Computed values

We ran RPBE//r²SCAN+rVV10 on the reaction CH3* → CH2* + H* (decomposition of an adsorbed fragment; the group's H moves to a surface Ga atom that is two bonds from its site, and its C atom bonds to a surface As atom that is bonded to its site) at two bonded surface atoms (Ga-CH3 and As-H) on otherwise clean GaAs(110) (1.35 nm² cell) (remark: not checked against measurements) and found that its reaction energy is 1.41 eV.
When an antiparallel bilayer of GaSe-type InS on ZrSe2 in AbC AccA stacking (registry given bottom first, anions in caps, strained to a shared lattice constant a) is calculated with rev-vdW-DF2 (remark: not checked against measurements; sensitive to the choice of valence shells), the d_int (distance between the layers' facing atomic planes) is 2.997 angstrom.